formula & symmetry & system & theory & remark & result \\
\hline
ScAl7N8 & Cm & vanadium (V, which isn't a vacancy) on Sc's site, an ordered alloy & r²SCAN & - & local moment on the V atom (charge -1, in its PAW sphere) 2.31 μB \\
cubic Y$_{2}$O$_{3}$ & Ia$\bar{3}$, No. 206 & Si–vacancy defect pair (Si$_{\mathrm{Y}}$–V$_{\mathrm{O}}$), charge -1, C1 symmetry & PBEsol at r2SCAN's lattice & - & mean distance from Si to 2 O neighbours (for the defect's Si) 1.741 Å \\
amorphous oxide with a metal composition of In:Ga:Zn = 3:1:2 & - & In atom (bonded to 4 O; to 6 O without the defect; 2.69 Å from the defect) at an O vacancy (charge 0; the missing O was bonded to 2 In, 1 Ga and 1 Zn; nearest metals In at 1.7 Å, Ga at 1.8 Å, In at 2.7 Å, Zn at 2.7 Å and Ga at 3.6 Å) & r²SCAN & not checked against measurements; a learned potential made the glass; with the core hole its sign may differ & initial-state In 1s binding-energy shift (relative to its element's mean in the defect-free film) -0.02 eV; initial-state In 1s binding-energy shift (relative to the same atom without the defect) -0.02 eV \\
SiO$_{2}$(101) (α-cristobalite, 4.9 single silanols/nm²) & - & band of the O-H stretch of weakly hydrogen-bonded OH bonded to Si (one mode per cell) at the reacting site after the step O-H* + Hf(OiPr)4 → O-Hf(OiPr)3* + iPrOH, 1.6 nm² cell & rev-vdW-DF2 & such values missed their lab check in r2SCAN+rVV10; the product may have lower forms & harmonic wavenumber 3605 cm-1 \\
the reaction TiF4* → TiF3* + F* on Al-terminated γ-TiAl(110) precovered with 8.8 CH3 per nm² & - & 1.37 nm² cell & harmonic transition-state theory on r2SCAN+rVV10//rev-vdW-DF2 & the same calculation in rev-vdW-DF2 missed its lab check on clean surfaces' barriers; the layer has a lower arrangement that the search missed; the barrier may be too high, as the path starts above the reactants' lowest state; the surface itself rearranges; the layer rearranges into a higher form than its reference, and a lower one may exist; the search may have missed a lower arrangement of the layer; may include a further rebuilding of the surface; the layer is metastable; any barrier to entering the layer is left out; the slab's lower magnetic state isn't used; may be too fast, as any rise to the separated fragments isn't counted & log10 of the reaction probability per collision from the gas (300 °C, if the layer doesn't block it) 0.0 \\
gaseous NbF5(py)⁺ & - & doublet, cation of: pentafluoro(pyridine)niobium & ωB97X-D3(BJ) & - & Hirshfeld charge on the Nb atom 1.07 e; least positive Hirshfeld charge on one F atom -0.25 e; most positive Hirshfeld charge on one F atom -0.18 e; Hirshfeld charge on the pyridine ligand 1.11 e; Hirshfeld spin population on the Nb atom 0.00; Hirshfeld spin population on each F atom 0.00 \\
RuTi & Pm$\bar{3}$m, No. 221 & interstitial C (C$_{\mathrm{i}}$), most stable site, C next to 2 Ru and 4 Ti, C taken from diamond & r2SCAN+rVV10 on rescaled r2SCAN geometries & not checked against measurements & solution energy (without zero-point energy) 1.52 eV \\
MoSi$_{2}$ & I4/mmm, No. 139 & V_Si–O complex & PBEsol on rescaled r2SCAN geometries & not checked against measurements & log10 of the vacancies per host atom needed to trap half of the O (100 °C) -27.9; log10 of the vacancies per host atom needed to trap half of the O (400 °C) -15.8; log10 of the vacancies per host atom needed to trap half of the O (800 °C) -10.2 \\
Mg-doped polar orthorhombic HfO$_{2}$ (Pca2₁) with Mg on 6.25% of cation sites and charge-compensating vacancies on 3.12% of O sites & - & (111) film at +2% biaxial strain, one quasi-random Hf30Mg2O62 cell, uniform polarization reversal through the tetragonal structure & PBEsol & not checked against measurements; the tetragonal structure is distorted & switching barrier 32.4 meV per formula unit; energy of the reversed state relative to the start, with the dopants left in place -4.8 meV per formula unit; spontaneous polarization (half the charge switched along c) 42.8 μC/cm² \\
elementary step CH$_{3}$OH* + * → CH$_{3}$* + OH* on Al-terminated NiAl(100) & - & - & r2SCAN+rVV10//rev-vdW-DF2 & the same calculation in rev-vdW-DF2 missed its lab check; may include the slab's own magnetism & activation barrier from the adsorbed reactant 0.92 eV; energy of the transition state relative to the gas-phase reactant -0.24 eV \\
Mo & Im-3m & Ge on Mo's site at the ⟨100⟩ edge dislocation, Burgers vector ⟨100⟩, line along ⟨011⟩, glide plane (011), one defect per 8.9 Å of line & PBEsol & - & distance from Ge to its nearest atom (in the bulk) 2.73 Å; Löwdin charge of Ge (in the bulk) -0.47 e \\
amorphous Ga-Zn mixed oxide with a molar Ga-to-Zn ratio of 1:5 & - & Ga atom (bonded to 4 O; 3.65 Å from the defect) at interstitial H (charge -1; as H on metal; nearest metals Zn at 1.6 Å, Zn at 1.8 Å, Zn at 3.1 Å, Zn at 3.2 Å and Ga at 3.3 Å) & LAK on r2SCAN geometries & such values missed their lab check; a learned potential made the glass; usually not the lowest form at this charge & quadrupole coupling C_Q of ⁷¹Ga 11.3 MHz \\
ferroelectric orthorhombic (Pca2_1) Hf$_{0.5}$Zr$_{0.5}$O$_{2}$(111) sandwiched between short-circuited Pt(111) electrodes & - & 6 cation planes thick, ordered alloy, fcc Pt strained to fit the film, abrupt single-domain model, polarization counted from cubic fluorite, with Nb in place of all the outermost cations and 1/2 O added for each outermost cation at its top interface, polarized toward the top interface, at the interface that the polarization points away from & r2SCAN+rVV10 & not checked against measurements; an electrode reconstructed; the film became distorted at an interface & distance from the film's outermost cations to the electrode's first plane 3.01 Å; buckling of the electrode's first plane 0.16 Å; Bader charge of the nearer half of the electrode 0.35 e/nm²; mean Bader charge of the film's outermost O -1.21 e; greatest height of the film's O beyond its outermost cations 1.09 Å \\
4H-SiC & P63mc & Cl on C's site next to Ti on Si's site, 4H polytype, charge -1, spin 1, on the quasi-cubic site of C and the quasi-cubic site of Si, about Cs symmetry, nucleus: Si with 4 C at 1.81 to 1.91 Å, 3.17 Å from the atom with the most spin, mean of 4 alike & HSE06 & - & net spin on the atom (in its Voronoi cell) 0.013 electrons; net s spin on the atom (in its PAW sphere) 0.002 electrons; net p spin on the atom (in its PAW sphere) 0.003 electrons; net d spin on the atom (in its PAW sphere) 0.001 electrons \\
clean Pt(111) surface & - & surface Pt atom (bonded to 9 Pt, and to Cl of the adsorbate; 0.1 Å above the adsorbate-free surface's top heavy atom) beside intact adsorbed SiMe3Cl, coverage 0.94 per nm² & r2SCAN on r2SCAN+rVV10 geometries & at best metastable, as a reacted form is lower & Bader charge of Pt (ground state) 0.03 e; Bader charge of Pt (with the core hole, counting its charge) 0.07 e \\
gaseous SeMe(NHtBu) & - & name: (tert-butylamido)(methyl)selenium & CCSD(T)//ωB97X-D3(BJ) & not checked against measurements; the ion is at best metastable & adiabatic ionization energy 7.40 eV; adiabatic electron affinity (the anion is in loosely held pieces) -0.06 eV; anion vertical detachment energy (the anion is in loosely held pieces) 2.28 eV \\
a-GeSe$_{2}$ & - & reaction Se-Se + H2S → Se-SH + H-Se of one molecule with one Se-Se bond, at one 2.36 Å bond picked as typical, with the attacked Se bonded to 1 Ge and 1 Se, and the leaving Se to 1 Se and 1 Ge at an angle of 101° to the bond & r2SCAN on r2SCAN+rVV10 geometries & not checked against measurements; a learned potential made the glass & energy of the molecule beside the bond before it reacts (relative to the free gas and the empty glass) -0.01 eV \\
clean Ir(111) surface & - & band of the bend of CH bonded to two C and Ir (mixed with the C-C stretch of CH bonded to two C and Ir; bend of CH bonded to two C and Ru; the 3rd highest in wavenumber of 5 such; 2 modes per cell) at the reacting site after the step RuCp2 → Ru(C5H5)* + C5H5*, 1.0 nm² cell & r2SCAN+rVV10 & such values missed their lab check in r2SCAN+rVV10; the product may have lower forms & harmonic wavenumber (intensity-weighted mean) 1062 cm-1 \\
Ru & P6$_{3}$/mmc, No. 194 & Ti-S complex formed by replacing two Ru atoms with one Ti and one S, 96-site supercell, 2.60 Å apart, on lattice sites 2.71 Å apart, sharing 2 host neighbours & RPBE on rescaled r2SCAN geometries & the same calculation in r2SCAN missed its lab check on indium's pairs in Cu and Ag & binding energy (positive if they attract) 0.179 eV \\
gas-phase ion-pair formation e⁻ + CrO2(OH)(OtBu) → CrO2(OH)⁻ + OtBu⁺ (rearranged) + e⁻ & - & - & r2SCAN-D4//ωB97X-D3(BJ) & not checked against measurements; the double hybrid and the other functionals disagree & thermochemical threshold energy at 0 K 7.14 eV \\
GaN & - & Mn–F defect pair (Mn$_{\mathrm{Ga}}$–F$_{\mathrm{i}}$), charge -1, spin 2, about Cs symmetry, nucleus: Ga with 4 N at 1.96 to 2.01 Å and 1 F at 2.04 Å, 3.15 Å from the atom with the most spin, mean of 2 alike & DD-PBE0 on HSE06 geometries & the isotropic part lacks core polarization & isotropic ⁶⁹Ga hyperfine coupling a 5.38 MHz; axial ⁶⁹Ga hyperfine coupling b (A∥ = a + 2b) 0.96 MHz \\
2H-phase MoS$_{2}$ (P63/mmc) with 2.08% N-for-S substitution (dopant concentration 7.7×10²⁰ cm⁻³) & - & bulk layered crystal, periodic array of neutral dopants, at the undoped r2SCAN+rVV10 lattice, no spin-orbit coupling & r2SCAN on r2SCAN+rVV10 geometries & the same calculation in HSE06 missed its lab check; the mass is rough, as the band is strongly mixed & optical effective mass of the holes 0.999 m_e; unscreened plasma energy 1.03 eV \\
beta-Si$_{3}$N$_{4}$ (0001) (clean surface) & - & C atom (bonded to 2 H and C, and to Si of the surface) of intact adsorbed C2H4, coverage 0.67 per nm² & r2SCAN ΔSCF on r2SCAN+rVV10 geometries & not checked against measurements; the surface is metastable, as it has a lower form & core-level C 1s binding-energy shift (relative to C bonded to 2 H and C in gaseous C2H4) -1.46 eV; initial-state part of the C 1s shift (relative to C bonded to 2 H and C in gaseous C2H4) 0.24 eV; final-state (screening) part of the C 1s shift (relative to C bonded to 2 H and C in gaseous C2H4) -1.70 eV \\
bimolecular gas-phase exchange Ta(CH$_{3}$)$_{2}$F$_{3}$ + Al(CH$_{3}$)$_{3}$ → Ta(CH$_{3}$)$_{3}$F$_{2}$ + Al(CH$_{3}$)$_{2}$F & - & - & ωB97X-D3(BJ) & - & reaction entropy at 298 K and 1 bar 5.1 J/(mol K); zero-point contribution to the reaction enthalpy 0.0 kJ/mol \\